[RPBE//rev-vdW-DF2] the reaction Ni(dmap)* + O* → Ni(CH3N(CH3)CH2C(CH3)O)* + OH* on Ni(111), dmap: 1-dimethylamino-2-propoxide: activation energy relative to the separately adsorbed reactants = 1.27 eV
[optB88-vdW//rev-vdW-DF2] the reaction WCl5* + SiCl3* → WCl4* + SiCl4* on Si-terminated tetragonal WSi2(112) (remark: the same calculation in rev-vdW-DF2 missed its lab check; the saddle is mainly another motion than the bond's breaking; a reactant or product has no intact minimum; further bonds break past the saddle): activation energy relative to the separately adsorbed reactants = 1.28 eV
[r2SCAN+rVV10//rev-vdW-DF2] MoCl5* + SiH3* -> MoCl4* + SiH3Cl* on Si-terminated tetragonal MoSi2 (112) (remark: the same calculation in rev-vdW-DF2 missed its lab check; only an estimate, as no saddle converged; further bonds break past the saddle): activation energy relative to the separately adsorbed reactants = 1.83 eV
[RPBE//rev-vdW-DF2] CH(ad) + O(ad) → C(ad) + OH(ad) on (10-11)-oriented Ru: activation energy relative to the separately adsorbed reactants = 1.91 eV
[r2SCAN+rVV10//rev-vdW-DF2] reaction CoCp2* + H* → Co(Cp)* + CpH* on Al/Co-terminated CoAl(110) (remark: the same calculation in rev-vdW-DF2 missed its lab check; the program warned about an electronic state; the energy of spin polarization is rev-vdW-DF2's; may be too high, as its change with spin is borrowed; the path may rise further; a lower path, on which other bonds change too, may exist; only an estimate, as no saddle converged; the slab's lower magnetic state isn't used): activation energy relative to the separately adsorbed reactants = 1.75 eV
[rev-vdW-DF2] surface reaction Al(CH3)2(ads) + MoF6(ads) → Al(CH3)2F(ads) + MoF5(ads) on Mo(110) (remark: this method missed its lab check; an adsorbed state has a lower form, perhaps behind a barrier; only an estimate, as no saddle converged; the top lies below the separated reactants or products): activation energy relative to the separately adsorbed reactants = -0.47 eV
[rev-vdW-DF2] reaction Ir(EtCp)(cod)* + H* → Ir(cod)* + EtCpH* on Ir(111), EtCpH: 1-ethylcyclopentadiene, cod: 1,5-cyclooctadiene (remark: this method missed its lab check; the path may rise further; only an estimate, as no saddle converged): activation energy relative to the separately adsorbed reactants = 0.85 eV
[RPBE//rev-vdW-DF2] reaction Mo((CH3)3CN)2(N(CH3)2)(NH2)* + H* → Mo((CH3)3CN)2(NH2)* + HN(CH3)2* on Mo/N-terminated β-Mo2N(001) (remark: the program warned about an electronic state; the saddle is only one stage's, and another may be higher; DFT didn't follow the whole path): activation energy relative to the separately adsorbed reactants = 1.56 eV
[rev-vdW-DF2] SiN(CH3)2_ads + H_ads -> HN(CH3)2_ads + Si_ads on NiSi(111) (mixed Ni/Si-terminated) (remark: this method missed its lab check; the saddle is only one stage's, and another may be higher; a much lower path may exist; DFT didn't follow the whole path): activation energy relative to the separately adsorbed reactants = 1.85 eV
[rev-vdW-DF2] cyclo[CH(O)CH2CHCHCHCHCH2CH]* + O* → cyclo[C(O)CH2CHCHCHCHCH2CH]* + OH* on Cu(111) (remark: this method missed its lab check): activation energy relative to the separately adsorbed reactants = 1.24 eV
[RPBE//rev-vdW-DF2] conversion of adsorbed CHCHCHCHCHCHO and adsorbed oxygen into adsorbed CHCHCHCHCHCO and adsorbed OH on Rh(111): activation energy relative to the separately adsorbed reactants = 1.49 eV
[optB88-vdW//rev-vdW-DF2] the reaction CHCHCHCHC* + O* → CHCCHCHC* + OH* on W(110) (remark: the same calculation in rev-vdW-DF2 missed its lab check): activation energy relative to the separately adsorbed reactants = 1.61 eV
[optB88-vdW//rev-vdW-DF2] the reaction TiF2* + H* → TiF* + HF* on Si-terminated C54-TiSi2(111) (remark: the same calculation in rev-vdW-DF2 missed its lab check; the saddle is only one stage's, and another may be higher; DFT didn't follow the whole path): activation energy relative to the separately adsorbed reactants = 1.40 eV
[optB88-vdW//rev-vdW-DF2] the reaction RuF5* + AlH2* → RuF4* + AlH2F* on Al-terminated RuAl(100) (remark: the same calculation in rev-vdW-DF2 missed its lab check): activation energy relative to the separately adsorbed reactants = 0.88 eV
[rev-vdW-DF2] reaction Si2H6* + Cl* → SiH3SiH2* + HCl* on Si-terminated ZrSi2(021) (axes c < a < b) (remark: this method missed its lab check; a pose with a barely broken bond is lower): activation energy relative to the separately adsorbed reactants = 1.58 eV
[rev-vdW-DF2] the reaction AlH(CH3)2I* + TiI3* → Ti(CH3)I3* + AlH(CH3)I* on Al-terminated Al3Ti(110) (remark: this method missed its lab check; a bond is so stretched that an adsorbate may be little more than its pieces): activation energy relative to the separately adsorbed reactants = 0.61 eV
[r2SCAN+rVV10//rev-vdW-DF2] surface step TaCl5* + SiI3* → TaCl4* + SiClI3* on the silicon-terminated (10-12) face of TaSi2 (remark: the same calculation in rev-vdW-DF2 missed its lab check; further bonds break past the saddle): activation energy relative to the separately adsorbed reactants = 1.04 eV
[r2SCAN+rVV10//rev-vdW-DF2] reaction Ta(N(CH3)2)2* + H* → Ta(N(CH3)2)* + HN(CH3)2* on N-terminated ε-TaN(10-11) (remark: the same calculation in rev-vdW-DF2 missed its lab check; the saddle is only one stage's, and another may be higher; DFT didn't follow the whole path): activation energy relative to the separately adsorbed reactants = 2.25 eV
[optB88-vdW//rev-vdW-DF2] the reaction NiCl* + H* → Ni* + HCl* on Al/Ni-terminated NiAl(110) (remark: the same calculation in rev-vdW-DF2 missed its lab check; only an estimate, as no saddle converged; the top lies below the separated reactants or products): activation energy relative to the separately adsorbed reactants = 1.46 eV
[r2SCAN+rVV10//rev-vdW-DF2] the reaction Ti(N(CH3)2)2Cl* + AlH(CH3)2Cl* → Ti(N(CH3)2)2(CH3)Cl* + AlH(CH3)Cl* on Al-terminated γ-TiAl(110) (remark: the same calculation in rev-vdW-DF2 missed its lab check; a bond is so stretched that an adsorbate may be little more than its pieces; a lower path, on which other bonds change too, may exist; the barrier may be far too high, as the path may not begin at the reactant's lowest pose; the slab's lower magnetic state isn't used): activation energy relative to the separately adsorbed reactants = 1.68 eV
[r2SCAN+rVV10//rev-vdW-DF2] step in which adsorbed Al(CH3)2 and adsorbed CuI react to give adsorbed Al(CH3)2I and adsorbed Cu on Al-terminated θ-CuAl2(001) (remark: the same calculation in rev-vdW-DF2 missed its lab check): activation energy relative to the separately adsorbed reactants = 0.77 eV
[r2SCAN+rVV10//rev-vdW-DF2] the reaction Mo((CH3)3CN)2(N(CH3)2)2* + H* → Mo((CH3)3CN)2(N(CH3)2)* + HN(CH3)2* on Si-terminated Mo3Si(110) (remark: the same calculation in rev-vdW-DF2 missed its lab check; a lower path, on which other bonds change too, may exist): activation energy relative to the separately adsorbed reactants = 1.25 eV